Computed values

Crystal; Symmetry; System; Theory; Result
TiWAl₆; C2/m, No. 12; -; r2SCAN meta-GGA; DOS within ~0.2 eV of EF 0.189 states/eV per atom
Sn3Si2; R-3m; -; vdW-DF-C09; DOS within ~0.2 eV of EF 0.052 states/eV per atom
Pt₂B; Pnnm, No. 58; P = 4 GPa; rSCAN; DOS within ~0.2 eV of EF 0.216 states/eV per atom
PdNiSi₂; P4mm, No. 99; -; revTPSS; "DOS within ~0.2 eV of EF 0.287 states/eV per atom; mean Fermi velocity ⟨vF⟩ 6.209 10⁵ m/s"